DFT results

According to DFT (PBE), CrMoO6 [Amm2] (remark: doubtful: it includes the strain energy of another functional's geometry) has a formation energy per atom of -1.58 eV/atom.